Computed values

* AtBr₃Hf₄N₄ in Fmm2, No. 42: HSE06+D3(BJ) E_form -1.84 eV atom⁻¹
* Al₃Ga₄P₇ in R3m, No. 160: TM (remark: doubtful: it includes the strain energy of another functional's geometry) E_form -0.44 eV atom⁻¹
* In₃Rh₂Sn in Fmm2, No. 42: PBEsol E_form -0.38 eV atom⁻¹
* AlIn₃Mg₂Y₆ in I4mm, No. 107: HSE06 E_form -0.45 eV atom⁻¹
* HfPtS3Te in P3m1: r²SCAN-L (remark: doubtful: it includes the strain energy of another functional's geometry) E_form -0.86 eV atom⁻¹
* Cl₆Na₂PbSn in R3, No. 146: HSE06 E_form -1.46 eV atom⁻¹
* Ag₂CdSSeSnTe₂ in Cm, No. 8: AM05 (remark: doubtful: it includes the strain energy of another functional's geometry) E_form -0.22 eV atom⁻¹
* Cd2SnSiAsSb3 in P1: HSE06 E_form -0.07 eV atom⁻¹
* Cu₂STe in Cmc2₁, No. 36: PET-OMAD-S (machine-learned potential) E_form -0.04 eV atom⁻¹
* TiVGe2Si2 in F222: r²SCAN+SOC E_form -0.34 eV atom⁻¹
* TaAlCu4 in F-43m: r²SCAN+rVV10 E_form 0.05 eV atom⁻¹
* AlGaNa₂S₃Te in P1, No. 1: PBEsol+D3(BJ) (remark: doubtful: it includes the strain energy of another functional's geometry) E_form -1.00 eV atom⁻¹
* Hf2Zr2CN3 in Pmmm: OFR2 (remark: doubtful: it includes the strain energy of another functional's geometry) E_form -1.79 eV atom⁻¹
* Al₂BeSeTe₃ in P1, No. 1: OFR2 E_form -0.57 eV atom⁻¹
* Ca₃MgO₄ in Cmmm, No. 65: r²SCAN E_form -3.07 eV atom⁻¹
* Sr2CN2O in R-3m: HSE06 E_form -1.51 eV atom⁻¹